crystal & symmetry & case & theory & result \\
\hline
CaCu$_3$O$_{12}$Sn$_4$ & Im$\bar{3}$ & at T = 600 K & DFT-r2SCAN & phonon frequency below which 50% of the heat is carried 60 cm-1; phonon frequency below which 90% of the heat is carried 281 cm-1 \\
Nb$_6$PtTi & Amm2 & - & DFT-r2SCAN & main component V$_{zz}$ of the EFG tensor at Pt -6.08 ×10²¹ V/m²; asymmetry parameter of the electric field gradient at Pt 0.77 \\